At the LAK level, TaRu3 (Pm-3m) shows a DOS near E_F (about ±0.4 eV) of 1.034 states/eV per atom.
According to DFT-PBEsol, neutral silicon on the zirconium site (site 3 of 3) in ZrSiC2 (P3m1) (36-atom cell, from the pure elements) has a formation energy E_f of 0.02 eV.
At the r2SCAN+D3(BJ) level, ordered HfS0.5Se1.5 (P-3m1) shows an E_form of -1.64 eV per atom.
According to PET-OMAD-S (machine-learned potential), Si3Ge2Sn (P3m1) has a bulk modulus B of 68 GPa.
According to HSE03, neutral arsenic on the aluminum site (site 5 of 6) in Al6PAs5 (Pm) (24-atom cell) has a total spin moment m_s of the cell of 0.000 Bohr magnetons and a maximum local spin moment of 0.000 Bohr magnetons.
According to HSE06@PBE, a two-dimensional (2D) nanosheet of Bi3SbS2TeSe3 (Cm) (2 layers) has a calculated E_g^dir of 0.738 eV.
According to WC, rock-salt zirconium carbide (Fm-3m) has a ν (Hill average) of 0.207, a polycrystalline longitudinal elastic wave velocity v_l of 8.324 km s⁻¹, a speed of sound (shear waves, polycrystal) of 5.061 km s⁻¹ and a Debye temperature from elastic constants of 711.3 K. As measured, it has a Poisson's ratio of 0.196 (cubic, polycrystal, 293 K), a longitudinal speed of sound of 8.24 km/s (298 K) and a Debye temperature of 700 K (from elastic constants, per gram-atom basis, average or preferred value).
At the DFT-PBE level, the (100) surface plane of HfCoNiSi2 (I-4m2) (3.7 Å film) shows a DOS near E_F (about ±0.2 eV) of 0.624 states/eV per atom.